Computed values

Mo (110), bare, reaction HfCp(NMe2)3 → Hf(C5H5)(NMe2)2* + NMe2* (HfCp(NMe2)3 = (cyclopentadienyl)tris(dimethylamido)hafnium), 1.12 nm² cell | r2SCAN+rVV10 (remark: crowded by its periodic images) | QTAIM charge of the reacting Mo atom at the transition state: 0.02 e | QTAIM charge of the reacting Hf atom at the transition state: 1.96 e | QTAIM charge of the reacting N atom at the transition state: -1.20 e